r2SCAN on HSE06 geometries predicts that a complex of zirconium on the hafnium site and the oxygen vacancy in monoclinic HfO₂ (charge +1, spin 1/2, on the O site with 3 Hf at a mean 2.08 Å, about C1 symmetry, nucleus: O with 3 Hf at 2.04 to 2.17 Å, 3.73 Å from the atom with the most spin) (remark: in a test radical the isotropic part was over 25% off the all-electron value) has a ¹⁷O A_iso of -9.99 MHz and an A_dip(¹⁷O) (A∥ = A_iso + 2A_dip) of -1.95 MHz.

rev-vdW-DF2 predicts that HCl adsorbed on Si-terminated NiSi₂(111) precovered with 8.7 Cl per nm² (simulation cell of 1.15 nm² in the surface plane) (remark: the surface itself rearranges) has a net atoms-in-molecules (AIM) charge of the adsorbate of -0.01 e, a Δφ on adsorption of 0.32 eV and a highest harmonic vibrational frequency of the adsorbate of 2793 cm^-1.